Computed values

gas-phase dissociation MoCp2H → MoCpH + Cp
functional: r2SCAN-D4//ωB97X-D3(BJ)
remark: not checked against measurements; a ground state's spin is unsure
bond dissociation energy at 0 K: 4.82 eV

low-density amorphous InGaZnO$_4$ (4.75 g/cm³), O atom (bonded to 2 In and 1 Ga; 3.01 Å from the defect) at an O vacancy (charge 0; the missing O was bonded to 2 In and 1 Ga; nearest metals Ga at 1.6 Å, In at 1.8 Å, In at 2.4 Å, Ga at 3.4 Å and In at 3.6 Å)
functional: r²SCAN
remark: such values missed their lab check; a learned potential made the glass
quadrupole coupling C_Q of ¹⁷O: 4.77 MHz
field-gradient asymmetry η: 0.73

monoclinic (P21/c) HfO2 with Y on 3.12% of the cation sites and Ta on 3.12% of the cation sites, stress-free, one quasi-random Hf30YTaO64 cell
functional: LDA
remark: not checked against measurements
mean optical permittivity: 5.00

H/Si(001)-(2×1), H-covered everywhere but the reaction site, reaction SiH2(g) → SiH2* (addition to dangling bonds; the Si atom bridges the two sites) at the two atoms of one dimer (bare Si and bare Si), 2.36 nm² cell
functional: rev-vdW-DF2//r2SCAN+rVV10
remark: not checked against measurements; a structure isn't fully relaxed
reaction energy (from the separated reactants to the product): -3.43 eV

2H-AlN, substitutional Zr on the Al site, charge +1, atom: Al with 4 N at 1.88 to 1.96 Å, 4.9 Å from the defect
functional: HSE06 ΔSCF on r2SCAN geometries
remark: such values missed their lab check, which had only other elements
core-level Al 2p binding-energy shift (relative to the perfect crystal): 0.59 eV

tetragonal (P4mm) PbTiO$_3$(001) sandwiched between short-circuited Ir(001) electrodes, 17 cation planes thick, ending in TiO2, fcc Ir strained to fit the film, abrupt single-domain model, at the interface that the polarization points toward
functional: r2SCAN+rVV10
remark: not checked against measurements
areal density of contacts from the film's O to the electrode's Ir: 13.3 per nm²
shortest length of contacts from the film's O to the electrode's Ir: 2.14 Å
mean length of contacts from the film's O to the electrode's Ir: 2.14 Å
areal density of contacts from the film's Ti to the electrode's Ir: 26.6 per nm²
shortest length of contacts from the film's Ti to the electrode's Ir: 2.72 Å
mean length of contacts from the film's Ti to the electrode's Ir: 2.72 Å

gaseous TeI4, name: tellurium tetraiodide
functional: ωB97M-V//ωB97X-D3(BJ)
change in the cation's energy on relaxing from the neutral's geometry (the cation is rearranged): -0.70 eV
change in the anion's energy on relaxing from the neutral's geometry: -1.13 eV

bare ruthenium(0001), trimethylaluminium adsorbed, 1.01 nm² cell
functional: transition-state theory on optB88-vdW//r2SCAN+rVV10
remark: not checked against measurements
Arrhenius activation energy of molecular desorption (250 °C): 1.63 eV
log10 of the rate constant of molecular desorption in s⁻¹ (150 °C): -0.3
log10 of the rate constant of molecular desorption in s⁻¹ (250 °C): 3.5
log10 of the rate constant of molecular desorption in s⁻¹ (350 °C): 6.0
log10 of the rate constant of molecular desorption in s⁻¹ (450 °C): 7.8

polar orthorhombic (Pca21) ZrO$_2$ with Sr on 3.12% of the cation sites and compensating vacancies on 1.56% of the O sites, (001) film at -3% biaxial strain, one quasi-random Zr31SrO63 cell
functional: LDA
remark: not checked against measurements
lattice constant a: 5.066 Å
lattice constant b: 4.871 Å
lattice constant c: 5.168 Å

O-covered Mo(110) (0.50 ML, threefold sites, 2×1), surface Mo atom (bonded to O and 10 Mo, and to C of the adsorbate; 1.1 Å below the adsorbate-free surface's top heavy atom) beside intact adsorbed HfCp2Me2, coverage 0.89 per nm²
functional: PBEsol ΔSCF on r2SCAN+rVV10 geometries
remark: its lab check passed, but had no case like this; at best metastable, as a reacted form is lower
core-level Mo 3d5/2 binding energy (from the Fermi level, calibrated to one measured line): 228.08 eV
core-level Mo 3d5/2 binding-energy shift (relative to the substrate's own line): 0.18 eV

[Ge(C$_6$H$_4$O$_2$)(OH)$_3$]- (solvent: water), trigonal bipyramidal, singlet, ligand bound by 2 phenolic O; ligand, in any protonation state: catecholate
functional: B3LYP-D4/C-PCM with no outer waters
shortest bond length from Ge to the ligand's phenolic O: 1.870 Å
longest bond length from Ge to the ligand's phenolic O: 1.947 Å
shortest bond length from Ge to hydroxide: 1.811 Å
longest bond length from Ge to hydroxide: 1.851 Å

amorphous In-Zn oxide (In:Zn = 1:2), Zn atom (bonded to 4 O; 3.34 Å from the defect) at an O vacancy holding one H (charge +1; as H on metal; the missing O was bonded to 1 In and 2 Zn; nearest metals Zn at 1.9 Å, In at 2.0 Å, Zn at 2.0 Å, In at 3.2 Å and Zn at 3.3 Å)
functional: r²SCAN
remark: not checked against measurements; a learned potential made the glass; without the cell's charged background, about 0.2 eV higher per unit of positive charge; with the core hole its sign may differ
initial-state Zn 1s binding-energy shift (relative to its element's mean in the defect-free film): 0.52 eV
initial-state Zn 1s binding-energy shift (relative to the same atom without the defect): 0.09 eV